Calculated properties

r²SCAN predicts that CrB-type scandium monosilicide has a heat of formation of -0.87 eV per atom.
r²SCAN gives Re2RhB in Cmcm, No. 63 a heat of formation of -0.17 eV per atom.
r2SCAN+rVV10 predicts that NbIrGe in Pnma has a heat of formation of -0.60 eV per atom.
r²SCAN gives Sc2O2S in P63/mmc a heat of formation of -3.34 eV per atom. Experimentally, Sc2O2S (P63/mmc) has a formation enthalpy of -1828 kJ/mol (hexagonal, 298 K).
r²SCAN gives Y4CON2 in R-3m a heat of formation of -1.90 eV per atom.
r²SCAN predicts that Ti3TaFe8AlSi3 in Pm-3m, No. 221 has a heat of formation of -0.43 eV per atom.
r²SCAN predicts that wulfenite (lead molybdate) in I41/a, No. 88 has a heat of formation of -1.97 eV per atom. Measurements on PbMoO4 (I41/a) find a formation enthalpy of -1051.9 kJ/mol, or -1.817 eV/atom (wulfenite, 298.15 K).
r2SCAN+D4 predicts that GeNbOI2Cl2F in P1, No. 1 has a heat of formation of -1.48 eV per atom.
r2SCAN+rVV10 gives LiCa7Y2BiS4F16 in Cmmm a heat of formation of -3.66 eV per atom.
r²SCAN predicts that ErMg2SeS2 in P-3m1, No. 164 has a heat of formation of -1.72 eV per atom.
r2SCAN+rVV10 predicts that YCrB4 in Pbam has a heat of formation of -0.72 eV per atom.
r²SCAN predicts that CaSiTeO6 in P-31c has a heat of formation of -2.31 eV per atom.
r²SCAN gives Sc2Si4O11 in C2/c, No. 15 a heat of formation of -3.27 eV per atom.
HSE06 gives Na2AlGeO3N in Pmn21, No. 31 a heat of formation of -1.66 eV per atom.
HSE06 gives O3-NaScO2 a heat of formation of -2.97 eV per atom.
HSE06 gives Zn2GaPN4 in I-42m, No. 121 a heat of formation of -0.47 eV per atom.